Computed values

DFT-r2SCAN predicts that C15 TiCo2 (space group No. 227) (shear strain of +1.8% between the [001] and [110] directions) (remark: without LO-TO splitting) has a top zone-centre optical mode of 384 1/cm.